[r²SCAN+rVV10] NaClO₂·3H₂O (P1̄): hydrostatic pressure coefficient of the energy gap = 58.6 meV/GPa, calculated volume deformation potential of the band gap a_V = -0.95 eV, calculated slope of the minimum direct gap vs. ln(V/V_0) = -1.26 eV, bulk modulus = 16.2 GPa
[r²SCAN] MgPd6Cu (P4/mmm): enthalpy of formation = -0.26 eV/atom